Formula; Case; Functional; Shortest bond from adsorbate F to surface Pd [Å]
Pd(111) with adsorbed F2 and no other surface species or termination layer; coverage 0.95 per nm², reacted: split into 2 × F (on Pd), 1 F-F bond opened; rev-vdW-DF2; 2.24